| formula | space group | method | lattice parameter along the a axis [Å] | length of lattice vector b [Å] | cell length c [Å] | density [g/cm^3] | average nearest-neighbour interatomic distance [Å] | shortest interatomic distance d_min [Å] |
|---|---|---|---|---|---|---|---|---|
| CuAsTe3 | Cmc2_1 | r2SCAN | 4.259 | 18.91 | 7.049 | 6.097 | 2.655 | 2.553 |